We ran r2SCAN on LuPd$_2$Si (space group Pnma) and found that its modulus of rigidity is 58 GPa and its tensile modulus is 153 GPa.
We ran r2SCAN on GaSiO$_3$ (space group P$\bar{3}$1m) and found that its modulus of rigidity is 80 GPa and its tensile modulus is 205 GPa.
We ran r2SCAN on Ba$_6$Ti$_7$Ta$_9$O$_{42}$ (space group Cm) and found that its total magnetic moment per atom is 0.00 μ_B/atom.
We ran r2SCAN on the (11-23) surface of Pd20Te7 (space group R-3) and found that its surface energy is 0.94 J/m^2.
We ran r2SCAN on FeAlO$_3$ (space group R$\bar{3}$) and found that its κ-weighted median phonon MFP (r2SCAN, BTE, 300 K) is 50.5 nm and its relative weight of four-phonon processes in the scattering of heat-conducting phonons at 300 K (r2SCAN Boltzmann transport) is 4.5 %.
We ran r2SCAN on KAuSn (space group C2/m) and found that its D$_{calc}$ is 6.46 g/cm^3, its signed distance to the hull of all other phases (positive above) is 20 meV per atom, its cohesive energy E$_c$ is 2.87 eV atom⁻¹ and its Fermi-level density of states is 0.35 per eV per atom.
We ran r2SCAN on WC-type MoN (space group P-6m2) and found that its D$_{calc}$ is 9.06 g/cm^3, its signed distance to the hull of all other phases (positive above) is 140 meV per atom, its cohesive energy E$_c$ is 5.62 eV atom⁻¹ and its Fermi-level density of states is 0.53 per eV per atom. In experiments on MoN (hexagonal), the density is 9.18 g/cm³ (theoretical density).
When FeAl$_2$O$_4$ (space group I4$_1$/amd) is calculated with Boltzmann equation in r2SCAN+U, the wave-like tunneling fraction of the lattice thermal conductivity at 300 K from the Boltzmann transport equation with r2SCAN+U is 4.00 % and the average phonon linewidth-to-frequency ratio at 300 K from the Boltzmann transport equation with r2SCAN+U is 1.30 %.
We ran r2SCAN+DMFT at 600 K with a fixed double counting, paramagnetic, from the conductivity under 0.5 eV on Mn$_2$B$_3$ (space group Cmcm) and found that its DMFT plasma frequency from the optical conductivity below 0.5 eV is 4.03 eV.
We ran HSE06 on YAlTe$_3$ (space group Ama2) and found that its calculated VBM–CBM gap is 1.62 eV.
We ran r2SCANh on monoclinic Li$_2$SnO$_3$ and found that its total (electronic + ionic) dielectric constant is 18.9.
When RaGa$_2$O$_4$ (space group P6$_3$) is calculated with r2SCAN, the D$_{calc}$ is 6.22 g/cm^3, the signed distance to the hull of all other phases (positive above) is -14 meV per atom and the cohesive energy E$_c$ is 5.05 eV atom⁻¹.
When Hf$_2$HgN (space group P6$_3$/mmc) is calculated with r2SCAN, the ρ$_{ph}$(300 K) along the best-conducting direction (r2SCAN) is 15.64 μΩ·cm.
When Ca$_2$Hf$_3$O$_8$ (space group C2/m) (gap: HSE06, wavelength: 589, thickness: 500) is calculated with r2SCAN with independent particles and HSE06's gap, at 589 nm, the n at 589 nm (for ħω < direct E$_g$) is 1.91 and the double refraction at 589 nm (if that is longer than the direct-gap wavelength) is 0.089.
We ran r2SCAN on the (0 6 1) surface plane of NbMoB (space group Cmcm) and found that its surface energy is 3.33 J/m^2.
We ran r2SCAN on Ti$_{10}$Ga$_3$As$_3$ (space group P$\bar{6}$2m) and found that its calculated VBM–CBM gap is 0.00 eV.